In6P3SbAs2 (space group #12) was studied in PET-OMat-S (machine-learned potential), where its bulk modulus B0 equals 58 GPa.
Within PBEsol+D3(BJ), BeZn3Te4 (space group #215) (+0.75% biaxial strain in the (111) plane) is found to have a volume of 25.7 Å3/atom.
Within r2SCAN+rVV10, MnGaGe (space group #129) (-3.6% biaxial strain in the (100) plane) is found to have a magnetic moment of 0.79 Bohr magnetons per atom. In the lab, unstrained MnGaGe (Cu2Sb type, P4/nmm) shows a saturation moment per atom of 0.553 μB.
antiperovskite Mn3HgN was studied in LDA (remark: not the ground state), where its magnetic moment equals 0.76 Bohr magnetons per atom.
Within PBEsol, BeHg2Se2Te (space group #44) (remark: without LO-TO splitting) is found to have an ω_max(Γ) of 492 1/cm.
AgCr4NiSe8 (space group #216) was studied in HSE12 (remark: doubtful), where its magnetic moment equals 0.66 Bohr magnetons per atom.
Within r2SCAN, CdZn5SSe5 (space group #8) (+3.6% shear strain between [001] and [010]) is found to have a strain energy Es of 2.216 meV atom⁻¹ and a shearing stress (τ) of 0.853 GPa.
MgHg2Te3 (space group #44) (at 2 GPa) was studied in DD-RSH-CAM, where its calculated Eg equals 1.31 eV.
Al3NP2 (space group #115) (+3% uniaxial strain along [001]) was studied in PET-MAD-S 1.6 (machine-learned potential), where its lattice thermal conductivity at room temperature, averaged over x, y and z equals 39.17 W/mK, its κL (⊥ c, 300 K) equals 43.62 W/mK, its κL,c(300 K) equals 30.26 W/mK and its mean phonon thermal conductivity κph at room temperature, excluding phonon-isotope scattering equals 39.17 W/mK.
Sr2CaSnTeSe3 (space group #6) was studied in PBEsol, where its bulk modulus B0 equals 46 GPa.
Within r2SCAN, Fr2KScI6 (space group #225) (remark: doubtful) is found to have a mh* (harmonic average over directions) of 1.247 m_0.
LaPdSn (space group #194) was studied in PET-MAD-S 1.6 (machine-learned potential) (remark: doubtful: it relaxed to a cell whose proportions differ from the given one's by over 8%), where its lowest zone-centre optic mode frequency (negative when imaginary) equals -52.11 1/cm.
Within mBEEF, W2ZnSi3 (space group #99) is found to have an electronic DOS in a window of about ±0.2 eV centered on the Fermi energy of 0.612 states/eV per atom.
V6Pd2CuAu (space group #38) was studied in HSE06, where its electronic DOS in a window of about ±0.4 eV centered on the Fermi energy equals 0.573 states/eV per atom and its V3PdCu–V3PdAu mixing energy (I4mm endmembers as reference) equals 4.429 meV atom⁻¹.
Within HSE06, InCdBiCl6 (space group #149) is found to have a lowest zone-centre optic mode frequency (negative when imaginary) of 34.72 1/cm.
CaLa2Ir (space group #166) was studied in PBEsol, where its volume equals 35.8 Å3/atom.